Computed values

An interstitial Co atom (Co_i) in Cd2Ge2AsP3 [C2] was studied in r2SCAN, against HSE06's band edges, where its EC − ED equals 0.55 eV, its acceptor ionization energy ΔEA from the valence band edge equals 1.33 eV and its min(ET − EV, EC − ET) for the deepest defect level equals 0.55 eV. Cs2SiS3 [C2/m] was studied in r2SCAN, where its ρ equals 3.20 g/cc, its energy above the lowest-energy combination of other phases equals -45 meV/atom and its cohesive energy per atom equals 3.82 eV per atom. Tb2NCl2 [P-3m1] was studied in vdW-DF3-opt2, where its ρ equals 6.56 g/cc, its energy above the lowest-energy combination of other phases equals -56 meV/atom and its electronic DOS g(EF) equals 0.24 per eV per atom. Within r2SCAN+U, NiTiTeO6 [P-31c] is found to have an energy to create one oxygen vacancy on a crystal facet of 2.19 eV. Within r2SCAN, the (211) surface of sodalite-type tetracalcium trialuminate (remark: may be polar) is found to have a γ_surf of 1.8 J/m². CaPtGa2 [Cmcm] was studied in r2SCAN, where its enthalpy of formation equals -0.9 eV per atom. The (110) surface of alpha′-gallium(III) sulfide [Cc] was studied in r2SCAN+rVV10 (remark: may be polar), where its γ_surf equals 0.7 J/m². vanadium sulfide (V54S) [P4/mmm] (without spin polarization) was studied in r2SCAN, where its ρ equals 6.30 g/cc, its cohesive energy per atom equals 4.66 eV per atom and its electronic DOS g(EF) equals 1.425 per eV per atom. Within r2SCAN+rVV10, Ba2TiO4 (barium orthotitanate) [I4/mmm] is found to have an enthalpy of formation of -3.3 eV per atom. In experiments on Ba2TiO4 (P21/c), the formation enthalpy is -2243 kJ/mol (298 K). Within r2SCAN, hafnium osmium antimonide (Hf5OsSb2) [I4/mcm] is found to have a total magnetic moment per atom of 0.0 Bohr magnetons per atom. Within r2SCAN, bismuth aluminum selenide (BiAl2Se4) [P4/nnc] is found to have a total magnetic moment per atom of 0.0 Bohr magnetons per atom. Within r2SCAN+rVV10, Rb6HgS4 [P63mc] is found to have a ρ of 3.83 g/cc, an energy above the lowest-energy combination of other phases of -33 meV/atom and a cohesive energy per atom of 2.79 eV per atom. In the lab, it shows a density of 3.8 g/cm³ (hexagonal).